Q: What does optB88-vdW give for a neutral Ge vacancy (site 3 of 3) in Si6CGe5 in P1 (36-atom cell, from the pure elements) (remark: doubtful: it includes the strain energy of another functional's geometry)?
A: The formation energy is 1.72 eV.

Task: estimate the r2SCAN+D3(BJ) result for a neutral Pt vacancy (site 3 of 3) in Pt5S4Se6 in P-3m1 (60-atom cell, from the pure elements).
Answer: formation energy 4.38 eV

Task: estimate the r2SCAN+D3(BJ)-ATM result for orthorhombic Mg2Rh in No. 63.
Answer: average DOS within approximately ±0.4 eV of the Fermi level 0.281 states/eV per atom

Task: estimate the DFT (PBEsol) result for a boron substitutional on carbon (site 1 of 3) in rhombohedral Nb6C3N in No. 146 (1 in 12).
Answer: energy of substitution 0.50 eV

Task: estimate the r2SCAN meta-GGA result for the (110) tetragonal V3PdCu surface in No. 107 (6.4 Å film).
Answer: average distance from each atom to its closest neighbor 2.489 Å, slab thickness between the outermost nuclei 4.247 Å and minimum nearest-neighbour distance 2.438 Å

Q: What does r2SCAN meta-GGA give for the (110) surface of ZrNH in F-43m (8.8 Å film)?
A: The CBM depth below vacuum is 2.83 eV.

Q: What does DFT-LDA give for rhombohedral V3C2 in No. 167?
A: The average DOS within approximately ±0.4 eV of the Fermi level is 0.586 states/eV per atom.

Task: estimate the DFT (PBEsol) result for monoclinic Y3Cu4Zn2 in No. 12.
Answer: average DOS within approximately ±0.2 eV of the Fermi level 0.655 states/eV per atom

Task: estimate the HSE06 hybrid DFT result for cubic NpH2 in No. 225 (remark: not the ground state; doubtful: the cells may be in different spin or electronic states, so their differences needn't come from the stated change).
Answer: average DOS within approximately ±0.4 eV of the Fermi level 0.446 states/eV per atom, spin polarization near the Fermi level 56.00 % and maximum spin magnetic moment on a single atom 2.835 Bohr magnetons

Q: What does SOGGA give for a (111) film of Y2FeGa6 (about 15 Å thick (on the ordered crystal's own axes), with Al for the outermost Ga)?
A: The average DOS within approximately ±0.2 eV of the Fermi level is 0.502 states/eV per atom, the spin polarization near the Fermi level is -25.75 % and the maximum spin magnetic moment on a single atom is 1.803 Bohr magnetons.

Q: What does r2SCAN meta-GGA give for the (110) monoclinic Ni3Te2Se4 surface in No. 12 (3.6 Å film)?
A: The specific surface energy is 0.50 J/m2.

Task: estimate the MACE-MPA-0+D3(BJ) (machine-learned potential) result for a zirconium substitutional on cadmium in chalcopyrite CdSiAs2 in No. 122 (1 in 8).
Answer: energy of substitution -0.30 eV

Task: estimate the rVV10 result for an arsenic substitutional on selenium (site 1 of 4) in trigonal Ti2Sn3S6Se4 in No. 156 (1 in 12).
Answer: energy of substitution 1.32 eV

Q: What does vdW-DF3-opt1 give for the (110) surface of YAl in Pm-3m (7.6 Å film) (remark: doubtful: it includes the strain energy of another functional's geometry)?
A: The specific surface energy is 1.34 J/m2.

Q: What does HSE06 hybrid DFT give for the (100) orthorhombic Fe2PdAl2B2 surface in No. 65 (7.2 Å film)?
A: The work function Φ is 4.32 eV.

Q: What does BEEF-vdW give for orthorhombic Hf4Zr2GaSb2 in No. 38?
A: The heat of formation is -0.53 eV per atom.